First-principles data

1. Ru (Fm-3m): PBEsol polycrystalline longitudinal sound velocity 6.976 km s⁻¹, polycrystalline shear wave velocity 3.989 km s⁻¹, θD from the mean sound velocity 556.0 K [experimental value: Ru (A3, P63/mmc): Debye temperature 580 K; Ru (hcp, P63/mmc): longitudinal speed of sound 6530 m/s (293 K), transverse speed of sound 3740 m/s]